Computed values

| Formula | Symmetry | Case | Functional | Remark | Result |
|---|---|---|---|---|---|
| TS2 for cleavage of the Ta–O bond of the Ta2O5 model cluster TaO(OH)2-OTaO(OH)2 by H3PO4 in water | - | 2 further explicit waters, etchant at 1 mol/L, a path on which the metal first binds the new group; at this point: Ta-O forms | ωB97M-V/SMD//B3LYP-D4 | - | Ta-O Wiberg bond order (bond to the leaving group) 0.89; intrinsic atomic orbital charge on the central Ta 2.05 e; intrinsic atomic orbital charge on the leaving O -0.79 e; Ta-O Wiberg bond order (forming bond) 0.06 |
| alpha-quartz GeO2 | P3121, #152 | pair made of substitutional aluminum on the germanium site and substitutional nitrogen on the oxygen site, charge state 0, total spin 1, approximate point group C1 | PBEsol on HSE06 geometries | - | net spin on all the Al atoms 0.00 electrons; net spin on all the Ge atoms 0.01 electrons; net spin on all the N atoms 1.70 electrons; net spin on all the O atoms 0.29 electrons |
| amorphous In-Ga oxide (In:Ga = 1:1) | - | O atom (bonded to 3 In and 1 Ga at 1.87 to 2.35 Å), defect-free, quenched sample 5 | HSE06 on r2SCAN geometries | such values missed their lab check; a learned potential made the glass | quadrupole coupling C_Q of ¹⁷O -2.04 MHz |
| vapor-phase SiF2 insertion into a bond of MoBr4 producing Mo(SiBrF2)Br3 | - | - | ωB97M-V//ωB97X-D3(BJ) | this method missed its lab check on activation energies; a lower saddle may exist | transition-state enthalpy at 298 K (relative to the separated reactants, triplet path, step 2 of 2) -61.4 kJ/mol |
| Si interstitial defect near the interface between SiO2 and the underlying Si3N4 | - | 2.3 Å into amorphous Si3N4 from interface 1, bonded to 2 N at charge +2 and to 1 N + 3 Si at charge -2 | TASK | one site in one model; its rebonding leaves an atom further out short of a bond; the same calculation in HSE06 missed its lab check | transition level above valence band of amorphous Si3N4 (+1/0) 2.20 eV |
| bare Ti(0001) | - | surface Ti atom (bonded to 9 Ti, and to N of the adsorbate; level with the adsorbate-free surface's top heavy atom) beside the adsorbed product of the step N2H4 → NHNH2* + H* (N2H4 dissociates at a bond to H), coverage 0.84 per nm² | r2SCAN on r2SCAN+rVV10 geometries | the product may have lower forms | Bader charge of Ti (ground state) 0.29 e; Bader charge of Ti (with the core hole, counting its charge) -0.45 e |
| monoclinic ZrO2 | P21/c, #14 | pair made of substitutional gallium on the zirconium site and substitutional niobium on the zirconium site, charge +1, spin 1/2, about C1 symmetry, nucleus: O with 1 Ga at 2.15 Å and 2 Zr at 2.27 to 2.31 Å, with the most spin | PBEsol on HSE06 geometries | a lower, rearranged state exists | isotropic ¹⁷O hyperfine coupling a -23.7 MHz; axial ¹⁷O hyperfine coupling b (A∥ = a + 2b) -88.4 MHz; quadrupole coupling eQVzz/h of ¹⁷O -8.52 MHz; net spin on the atom (in its Voronoi cell) 0.615 electrons |
| ZrHfO4 | Pc, #7 | pair made of substitutional gallium on the hafnium site and substitutional scandium on the hafnium site, polar orthorhombic phase, Hf and Zr in alternate (001) planes, charge -1, spin 1/2, about C1 symmetry, nucleus: O with 1 Hf at 2.03 Å, 1 Ga at 2.06 Å and 1 Zr at 2.15 Å, 2.52 Å from the atom with the most spin | HSE06 hybrid DFT | this charge is never the stable one | isotropic ¹⁷O hyperfine coupling a -17.6 MHz; axial ¹⁷O hyperfine coupling b (A∥ = a + 2b) -15.3 MHz; quadrupole coupling eQVzz/h of ¹⁷O -2.05 MHz; field-gradient asymmetry η 0.45; net spin on the atom (in its Voronoi cell) 0.087 electrons; net s spin on the atom (in its PAW sphere) 0.003 electrons |
| MoSi2 | I4/mmm, #139 | B at a vacancy trap on the Si sublattice | r2SCAN meta-GGA | not checked against measurements | log10 of the vacancies per host atom needed to trap half of the B (100 °C) -39.4; log10 of the vacancies per host atom needed to trap half of the B (400 °C) -22.3; log10 of the vacancies per host atom needed to trap half of the B (800 °C) -14.4 |
| cubic Y2O3 | Ia-3 | Co on Y's site, on the Y site with 6 O neighbours at a mean 2.28 Å, net spin 3 μB at charge +1 and 4 μB at charge 0, in a metastable form at charge +1 | DD-r2SCAN + one-dimensional multiphonon theory with HSE06 coupling | the same atoms are lower as another defect; the host also self-traps holes; from an extrapolated curve; near or past the s-wave limit, so it only shows fast capture; such values missed their lab check badly, and real capture can be far faster | direct multiphonon capture cross-section at 300 K (hole capture at charge 0) 1.5e-14 cm² |
| rhombohedral YOF | R-3m | Rh on Y's site | DD-RSH-CAM | less sure for a partly filled d or f shell; the host's gap may be too wide | transition level above valence band (-1/-2) 5.14 eV; transition level below conduction band (-1/-2) 3.38 eV |
| atomic P on the Co/Si-terminated CoSi2(110) surface | - | 1.2 P atoms/nm², most stable site | rev-vdW-DF2 | - | largest displacement of a host atom 0.23 Å; strain energy of the host lattice 0.21 eV |